Calculated properties

At the CCSD(T)//ωB97X-D3(BJ) level, the gas-phase dissociative ionization e⁻ + CuCp(PH3) → CuCp⁺ + PH3 + 2 e⁻ (remark: not checked against measurements) shows a thermodynamic energy threshold E_thr at 0 K of 9.51 eV. According to harmonic transition-state theory on optB88-vdW//rev-vdW-DF2, dissociation of adsorbed Rh(acac)(CO)2 into adsorbed Rh(acac)(CO) and CO on Rh(211) holding 5.6 Al adatoms per nm² (1.78 nm² cell, acac: acetylacetonate) (remark: the same calculation in rev-vdW-DF2 missed its lab check on clean surfaces' barriers; it may split as it lands; may be too fast, as any rise to the separated fragments isn't counted) has a log₁₀ of the forward rate constant k_f (s⁻¹) at 200 °C of 10.2, a log₁₀ of the forward rate constant k_f (s⁻¹) at 300 °C of 10.7 and a log₁₀ of the forward rate constant k_f (s⁻¹) at 400 °C of 11.0. At the TASK level, a Si dangling bond (backed by two O and one Si) with added S near the interface of SiO2 on Si(001) (model 2) (z = 0.9 Å into amorphous SiO2, with z = 0 at interface 1) (remark: one site in one model; one charge is only metastable; a lower structure may be missing; the passivant also bonds to other atoms; includes a wider rearrangement of the stack; its rebonding leaves an atom further out short of a bond; the same calculation in HSE06 missed its lab check) shows a thermodynamic charge-state transition energy (+1/0) from the top of the silicon valence band of -2.19 eV. According to RPBE, an isolated Ta adatom at the A-type step (square microfacet) of Ti(0001) (remark: the same calculation in r2SCAN+rVV10 missed its lab check on metal adatoms; the adatom is metastable, as it's lower once it enters or rearranges the surface) has an adatom adsorption energy at the lower step edge, referenced to the isolated atom (negative if bound) of -6.361 eV. At the r²SCAN level, an O vacancy with added 2 F near the interface of SiO2 on the polar faces of 4H-SiC (0.7 Å inside the amorphous SiO2 layer from interface 2, which it forms with the C face ((000-1)) of 4H-SiC) (remark: one site in one model; its depth differs with its charge; not checked against measurements) shows a binding energy against dissociation into 2 free F atoms (positive = bound), with charge -1 conserved of 10.24 eV and a binding energy (positive if bound) relative to 2 free F atoms (Fermi level at the CBM of 4H-SiC) of 9.97 eV. At the transition-state theory on r2SCAN+rVV10 level, a single Si adatom on α-quartz SiO2(0001) with 9.7 geminal silanols per nm² (remark: this method missed its lab check on barriers; the adatom is only metastable, as it can react with the surface) shows a surface-diffusion hop rate per path, lowest-barrier direction, 25 °C of 2100 s⁻¹, a surface-diffusion hop rate per path, lowest-barrier direction, 100 °C of 220000 s⁻¹, a surface-diffusion hop rate per path, lowest-barrier direction, 250 °C of 4.3e+07 s⁻¹ and a surface-diffusion hop rate per path, lowest-barrier direction, 400 °C of 8.1e+08 s⁻¹. At the r2SCAN + one-dimensional multiphonon theory with HSE06 coupling level, B on Si's site next to Si on N's site in beta-Si3N4 in P63/m (on the N site with 3 Si neighbours at a mean 1.74 Å, net spin 1 μB at charge -1 and 0 μB at charge -2, in a metastable form at charge -1) (remark: one charge is never the lowest (negative U); the same atoms are lower as another defect; from an extrapolated curve; other routes probably dominate; such values missed their lab check badly, and real capture can be far faster) shows a direct non-radiative multiphonon capture cross-section for holes at room temperature, defect initially in charge state -2 of 1.3e-22 cm². According to RPA on r2SCAN's orbitals, a single Ag impurity in OSG (SiCOH) with a CH3/Si ratio of 1 (charge state +1, averaged over cells) (remark: not checked against measurements; the glass is a bond-switching model; a lower path may be missing; from 1 of 3 cells) has a change from r2SCAN in the barrier to migrate 10 Å from the lowest site of 0.07 eV. At the r²SCAN level, an O atom (bonded to 3 In and 1 Zn; 3.80 Å from the defect) at interstitial H (charge -1; as a hydroxyl; nearest metals In at 2.7 Å, In at 2.8 Å, Zn at 2.9 Å, In at 3.2 Å and In at 3.3 Å) in amorphous indium gallium zinc oxide with an atomic ratio of In:Ga:Zn = 10:1:1 (remark: not checked against measurements; a learned potential made the glass; it may ionize in a larger cell; metals trap two of the electrons, and in HSE06 such forms are almost never as stable as charge +1; without the cell's charged background, about 0.2 eV higher per unit of positive charge; with the core hole its sign may differ) shows an initial-state O 1s binding energy relative to the average for oxygen in the defect-free film of 0.19 eV and a defect-induced initial-state shift in the O 1s binding energy of the same atom of -0.11 eV. At the r²SCAN level, vacancy-assisted Li migration in trigonal Ni2Al3 in P-3m1, trigonal (on the Ni sublattice, in a pair with one Ni vacancy) shows a Bader charge of Li in the lowest-energy configuration of 0.80 e, a μ(Li) in the lowest-energy state of 0 Bohr magnetons, a relaxation volume in the lowest-energy state of 2.2 Å³, a shortest Li-Al distance in the lowest-energy state of 2.42 angstrom and a shortest Li-Ni distance in the lowest-energy state of 2.67 angstrom. According to HSE, an O vacancy holding one H in amorphous In-Ge oxide (In:Ge = 5:1) (remark: a learned potential made the glass; not checked against measurements; the RPA puts such levels lower in energy; some of its traps are shallow in r2SCAN, and may ionise in a larger cell) has a SD of the (+1/-1) CTL over sites of 0.37 eV and a standard deviation among sites of the charge-state transition level (+1/-1), after any energetically downhill hop in either charge state of 0.34 eV. According to rev-vdW-DF2, the band of the O-H stretch of hydrogen-bonded OH bonded to two Hf (the lower in wavenumber of 2 such; one mode per cell) at the reacting site after the step O-H* + MoOCl4 → O-MoOCl3* + HCl on hydroxylated m-HfO2(-111) surface (OH coverage: 2.3 nm⁻² terminal, 2.3 nm⁻² bridging) (cell area 1.3 nm²) (remark: not checked against measurements; other bonds also changed, which the equation doesn't show; the product may have lower forms) has an IR band intensity per simulation cell (electric field along the surface normal) of 82 km/mol. According to HSE06 ΔSCF on r2SCAN geometries, an O atom (neighbours In at 2.00 Å (which has 5 O), In at 2.08 Å (6 O), In at 2.11 Å (5 O)) in In2O3 with an amorphous structure (quenched, defect-free, sample ID 7) (remark: not checked against measurements; a learned potential made the glass) has a core-electron binding energy shift ΔCEBE of O 1s from the O mean in the defect-free film of -0.56 eV. At the r2SCAN+rVV10 on rescaled r2SCAN geometries level, B bound to the Hf vacancy in cubic HfC in Fm-3m, cubic (4 C around B, host C atoms off their lattice positions, vacancy creation counted, B2H6 precursor with H2 by-product, pure Hf reference) (remark: not checked against measurements) shows a solution energy without ZPE correction of 7.34 eV and a solution energy E_sol with r²SCAN ZPE of 6.99 eV. At the level of a mean-field microkinetic model on r2SCAN+rVV10//rev-vdW-DF2 (worse than guessing on published processes), thermal ALD of Ni on Ni(111) from Ni(Me-amd)2, then HI, then H2 (doses: 10 Pa for 2 s then 100 Pa for 10 s then 100 Pa for 10 s, with 5 s purges, Me-amd: N,N'-dimethylacetamidinate) (remark: this model missed its lab check; the model has no sink for the precursor's carbon, so any that stays limits growth; no growth of Ni; that may be false, as this functional puts deposition too far uphill) shows a net Ni loading per cycle at T = 100 °C of 0.00 atoms/nm² and a net Ni loading per cycle at T = 200 °C of 0.00 atoms/nm². According to r2SCAN+rVV10 on r2SCAN geometries, (111) cleavage with Cu replacing Co atoms at the fracture plane in cubic CoSi2 in Fm-3m, cubic (CaF2-type structure, Cu areal density 2.05 nm⁻² or 1 per 4 in-plane primitive cells, neutral supercell, cut between layers spaced 1.53 Å, Si outermost on both faces) (remark: not checked against measurements) has a change in relaxed cleavage energy per copper atom (energy of segregation from the crystal to the cleaved surface, negative means embrittlement) of -0.42 eV, a relative change in relaxed work of separation with respect to the pure crystal of -3.6 % and a relaxed cleavage energy (sum over both faces) of 3.70 J/m². At the r2SCAN on r2SCAN+rVV10 geometries level, a surface Pt atom (bonded to 9 Pt, and to C of the adsorbate; 0.2 Å above the adsorbate-free surface's top heavy atom; one of 2 alike) beside reacted AlEt3 (split into C2H5Al (on Pt) and 2 × C2H5 (on Pt)) on clean Pt(111) surface (adsorbed at an areal density of 0.94/nm²) (remark: other products may be lower) shows a Bader effective charge of platinum in the ground state of 0.06 e and a Bader charge of Pt with the core hole (hole charge included) of 0.09 e. At the r2SCAN on HSE06 geometries level, Ca incorporated on the Y sublattice complexed with N incorporated on the O sublattice in cubic Y2O3 in Ia-3, cubic (charge -1, spin 1/2, on the Y site with 6 O at a mean 2.28 Å, about C1 symmetry, nucleus: O with 4 Y at 2.26 to 2.31 Å, 3.0 Å from the atom with the most spin) (remark: in a test radical the isotropic part was over 25% off the all-electron value) shows a Fermi contact hyperfine coupling a_iso of ¹⁷O of -12.5 MHz and a ¹⁷O dipolar hyperfine coupling T (A∥ = a_iso + 2T) of -5.81 MHz. According to r²SCAN, Pt on Si's site with added H near the interface of Si3N4 on Si(001) (3.9 Å into the Si from interface 1) (remark: one site in one model; one charge is only metastable; not checked against measurements) has a thermodynamic charge-state transition energy (-1/-2) from the top of the silicon valence band of 1.07 eV. According to DLPNO-CCSD(T)/CBS//B3LYP-D4 plus ωB97M-V/SMD solvation, the aqueous cleavage of the Si-Si bond of SiH2(NH2)-SiH3 (a cluster model of silicon-rich nitride) by HF (3 further explicit waters, etchant at 1 mol/L, associative path) (remark: this method missed its lab check; probably overstates the barrier, as another protonated group would leave first) has a Gibbs free energy of activation ΔG‡ at 25 °C for the greatest climb from the reactants or any previously reached minimum of 93.3 kJ mol⁻¹ and a log10 of the per-bond transition state theory rate in s⁻¹ at 25 °C in 1 M etchant of -3.6. At the binary-encounter-Bethe (BEB) theory on G0W0 levels//ωB97X-D3(BJ) level, gaseous Pt(CO)3(NMe3) (name: tricarbonyl(trimethylamine)platinum) (remark: not checked against measurements) shows a total electron-impact ionization cross section at 8 eV of 0.0102 Å², a total electron-impact ionization cross section at 10 eV of 0.760 Å², a total electron-impact ionization cross section at 12 eV of 2.05 Å², a total electron-impact ionization cross section at 15 eV of 4.18 Å², a total electron-impact ionization cross section at 20 eV of 9.65 Å² and a total electron-impact ionization cross section at 30 eV of 18.3 Å². At the r2SCAN+rVV10 level, a gain peak (mostly the symmetric C-H stretch of CH2 bonded to C and Zn) in the infrared difference spectrum (after less before, reacting groups only, field normal to the surface, 20 cm-1 line width) of the step ZnEt2 → ZnEt* + Et* on Ru(0001), with a quarter layer of O in hcp hollows (2×2) (1.0 nm² cell) (remark: such values missed their lab check in r2SCAN+rVV10; the product may have lower forms) shows a harmonic normal-mode frequency of 3017 cm⁻¹. According to HSE06 ΔSCF on r2SCAN geometries, an O atom (neighbours Zn at 1.94 Å (which has 4 O), Zn at 1.94 Å (4 O), In at 2.06 Å (5 O)) in non-crystalline In-Zn oxide of metal composition In:Zn = 1:5 (quenched, defect-free, sample ID 6) (remark: not checked against measurements; a learned potential made the glass) has a core-electron binding energy shift ΔCEBE of O 1s from the O mean in the defect-free film of -0.21 eV. According to r2SCAN+rVV10, the removal of one surface atom as Mo(g) on Br/Mo(211) with 1.0 Br atoms nm⁻² adsorbed on the originally clean surface (0.97 nm² surface cell) (remark: not checked against measurements; an upper bound; its electronic state is in doubt; r2SCAN+rVV10's magnetism here may be an artefact) has an E_rem, lowest value among the sites found, any ligands sourced from the surface of 7.08 eV. According to HSE, Si incorporated on the Al sublattice complexed with Te incorporated on the As sublattice in zinc-blende AlAs in F-43m, cubic (lowest-energy configuration for each charge state) (remark: the pair may not be bound; not checked against measurements) has an Ω_rel for q = +2 with E_F at the valence-band maximum of 8.4 Å³, a relaxation volume of the defect with charge +2, electron chemical potential at the CBM of 1.5 Å³, a dE_f/dε_∥ ((001) biaxial strain, tension positive, charge state +2, E_F = E_VBM) of -42 meV/%, a minimum ∂E_form/∂ε over orientations, uniaxial tension along [110] with lateral relaxation, charge state +2, Fermi level at E_v of -23 meV/% and a maximum strain derivative of the defect formation energy over orientations, uniaxial tension along [110], charge state +2, Fermi level at the VBM of -17 meV/%. According to r2SCAN on HSE06 geometries, Re incorporated on the Al sublattice in alpha-Al2O3 in R-3c, rhombohedral (charge -1, spin 1/2, about C1 symmetry, nucleus: Al with 6 O at 1.81 to 1.99 Å, 3.51 Å from the atom with the most spin) has a ²⁷Al quadrupolar coupling constant of -3.91 MHz and a Voronoi spin population of the atom of 0.002 electrons. According to r2SCAN+rVV10, the 6-cation-layer rutile (P42/mnm) GeO2(110) slab in vacuum (1 Si_Ge in a bare 2×1 cell of 36 Å², dopants in the first subsurface cation layer) (remark: not checked against measurements; the k-mesh can miss a band edge) has a vacuum level on the side nearer the dopants minus the valence band edge energy of 8.25 eV, a far-side ionization potential (IP) of 8.19 eV, an electron affinity (E_vac − E_C), near-dopant face of 6.06 eV, an electron affinity (EA) at the face farther from the dopants of 5.99 eV and a calculated energy gap (counting any surface states) of 2.20 eV. According to GGA-PBEsol, Mn at the coincidence boundary between Cu (111) and Mo (110) (areal solute density 1/1.11 nm⁻², commensurate 10:8 surface cells, θ = 5.3°, ε(Mo) = 0.3%, -1.7%) (remark: the same calculation in r2SCAN missed its lab check; an idealized interface, with no sites tried inside the Mo; the conductor would break within itself first) has a Rice-Wang change in work of separation per solute atom, solute on the Mo fracture surface (negative if embrittling) of 0.61 eV. At the r2SCAN+rVV10//rev-vdW-DF2 level, the MoCl4 + SiCl3 → MoCl3 + SiCl4 reaction with all species adsorbed on Si-terminated Mo5Si3(110) (remark: the same calculation in rev-vdW-DF2 missed its lab check; a bond is so stretched that an adsorbate may be little more than its pieces; close to its periodic image, so may depend on the cell's size; the barrier may be far too high, as the path may not begin at the reactant's lowest pose; the path's real top is probably higher; only an estimate, as no saddle converged) shows a transition-state energy relative to the separately adsorbed reactants of 2.07 eV. According to ωB97M-V/SMD//B3LYP-D4, the first TS in F⁻-mediated Si-Si bond cleavage of the silicon cluster Si(OH)3-Si(SiH3)3 in water (3 further explicit waters, etchant at 1 mol/L, associative path; at this point: Si-F forms) has a Wiberg bond order between the central Si and the leaving Si of 0.83, an IAO charge on the central Si atom of 1.59 e, an IAO charge on the leaving Si of -0.26 e and a Wiberg index of the developing Si···F bond of 0.22. At the ωB97M-V/SMD//B3LYP-D4 with no outer waters level, [Rh(NH3)(H2O)5]³⁺(aq) + NH3(aq) ⇌ [Rh(NH3)2(H2O)4]³⁺(aq) + H2O (remark: this method missed its lab check; the method's mean absolute error on like measurements is 9.3 log units) shows a common logarithm of the equilibrium binding constant at 25 °C of 14.3 and a standard Gibbs free energy change for the reaction at 25 °C of -81.6 kJ mol⁻¹. According to harmonic transition-state theory on RPBE//rev-vdW-DF2, the reaction CH3CH2I* → CH2CH2I* + H* on Ir(111) precovered with 1.9 hfac per nm² (1.61 nm² cell, hfac: hexafluoroacetylacetonate) (remark: the reactant is unbound in this method, so this means little) has a log₁₀ of the forward rate constant k_f (s⁻¹) at 200 °C of 5.4, a log₁₀ of the forward rate constant k_f (s⁻¹) at 300 °C of 6.5 and a log₁₀ of the forward rate constant k_f (s⁻¹) at 400 °C of 7.4.